[r²SCAN+rVV10] bare Cu(110), reaction Hf(NMe2)4 → C8H23HfN4* + H* (by C-H scission; Hf(NMe2)4 = tetrakis(dimethylamido)hafnium) at a full inhibitor layer of aniline (bound by aniline → C6H6N* + ½ H2; 3.7 per nm²), less one molecule per cell,, 1.08 nm² cell: QTAIM charge of the reacting Cu atom at the transition state = 0.14 e, QTAIM charge of the reacting C atom at the transition state = 0.57 e, QTAIM charge of the reacting H atom at the transition state = -0.26 e